First-principles data

Mg on Ga's site near the interface of Al2O3 on Al0.25Ga0.75N(0001), 3.5 Å into the Al0.25Ga0.75N from interface 1, the Ga face, (0001), of Al0.25Ga0.75N against Al2O3
functional: HSE06
remark: one site in one model; this method missed its lab check
0/-1 trap level above the Al0.25Ga0.75N valence band edge: 0.55 eV

interstitial H near Si3N4 on polar Al0.25Ga0.75N faces, 0.1 Å into the amorphous Si3N4 from interface 2, the N face, (000-1), of Al0.25Ga0.75N against Si3N4, bonded to 1 N at charge +1, bonded to 1 Si at charge -1
functional: HISS
remark: one site in one model; the same calculation in HSE06 missed its lab check
+1/-1 trap level above the Al0.25Ga0.75N valence band edge: 3.49 eV

Al-on-Si substitution near the SiO2/polar Al0.25Ga0.75N interfaces, 5.7 Å into the amorphous SiO2 from interface 2, the N face, (000-1), of Al0.25Ga0.75N against SiO2, at a site bonded to 4 O
functional: HSE06
remark: one site in one model; includes a wider rearrangement of the stack; involves a charge at which the stack's own anions bond to each other; not converged with the cell's size; this method missed its lab check
+2/0 trap level above the Al0.25Ga0.75N valence band edge: 0.59 eV
E_CBM(Al0.25Ga0.75N) − ε(+2/0): 3.13 eV
Et − Ev (+2/0), a-SiO2: 1.42 eV
trap depth below the conduction band of amorphous SiO2, +2/0 transition: 6.05 eV